At the HSE06 level, an Ag-for-Zr substitution (AgZr) in O2Zr [P4_2/nmc] shows a distance from the Ag atom to its nearest neighbour, O (charge +1) of 1.97 Å, a displacement of the Ag atom from the lattice site (charge +1) of 0.41 Å, a distance from the Ag atom to its nearest neighbour, O (charge 0) of 1.97 Å, a displacement of the Ag atom from the lattice site (charge 0) of 0.40 Å, a distance from the Ag atom to its nearest neighbour, O (charge -1) of 1.98 Å and a displacement of the Ag atom from the lattice site (charge -1) of 0.38 Å.
According to DD-RSH-CAM, an interstitial Ag atom (Ag_i) in anatase (O2Ti) has a distance from the Ag atom to its nearest neighbour, O (charge +3) of 1.94 Å, a distance from the Ag atom to its nearest neighbour, O (charge +2) of 2.06 Å and a distance from the Ag atom to its nearest neighbour, O (charge +1) of 2.17 Å.
At the r2SCAN level, an Ag-for-Ta substitution (AgTa) in B-O5Ta2 shows a distance from the Ag atom to its nearest neighbour, O (charge +3) of 1.95 Å, a displacement of the Ag atom from the lattice site (charge +3) of 0.26 Å, a distance from the Ag atom to its nearest neighbour, O (charge -3) of 2.05 Å, a displacement of the Ag atom from the lattice site (charge -3) of 0.08 Å, a distance from the Ag atom to its nearest neighbour, O (charge -4) of 2.19 Å and a displacement of the Ag atom from the lattice site (charge -4) of 0.09 Å.
At the HSE06 level, an Ag-for-Ga substitution (AgGa) in monoclinic Ga2O3 (on the 4i site with 6 O neighbours at a mean 2.00 Å) (remark: this charge state isn't settled) shows a distance from the Ag atom to its nearest neighbour, O (charge -1) of 2.06 Å, a displacement of the Ag atom from the lattice site (charge -1) of 0.04 Å, a distance from the Ag atom to its nearest neighbour, O (charge -2) of 2.20 Å and a displacement of the Ag atom from the lattice site (charge -2) of 0.34 Å.
According to DD-RSH-CAM, an Ag-for-In substitution (AgIn) in GaInO4Zn [R3m] has a distance from the Ag atom to its nearest neighbour, O (charge -1) of 2.18 Å, a displacement of the Ag atom from the lattice site (charge -1) of 0.03 Å, a distance from the Ag atom to its nearest neighbour, O (charge -2) of 2.40 Å and a displacement of the Ag atom from the lattice site (charge -2) of 0.16 Å.
According to HSE06, an interstitial Ag atom (Ag_i) in HfO2 [Pca2_1] (remark: this charge state isn't settled) has a distance from the Ag atom to its nearest neighbour, O (charge -3) of 2.31 Å.
According to r2SCAN, an Ag-for-Al substitution (AgAl) in alpha-Al2O3 has a distance from the Ag atom to its nearest neighbour, O (charge -2) of 2.07 Å and a displacement of the Ag atom from the lattice site (charge -2) of 0.52 Å.
According to HSE06, Ag on La's site in hexagonal La2O3 [P-3m1] has a distance from the Ag atom to its nearest neighbour, O (charge +2) of 1.98 Å, a displacement of the Ag atom from the lattice site (charge +2) of 1.02 Å, a distance from the Ag atom to its nearest neighbour, O (charge 0) of 1.97 Å, a displacement of the Ag atom from the lattice site (charge 0) of 1.03 Å, a distance from the Ag atom to its nearest neighbour, O (charge -2) of 2.33 Å and a displacement of the Ag atom from the lattice site (charge -2) of 0.31 Å.
According to DD-RSH-CAM, an interstitial Ag atom (Ag_i) in alpha-quartz O2Si [P3_221] has a distance from the Ag atom to its nearest neighbour, O (charge +2) of 2.04 Å, a distance from the Ag atom to its nearest neighbour, O (charge +1) of 2.28 Å and a distance from the Ag atom to its nearest neighbour, Si (charge -1) of 2.38 Å.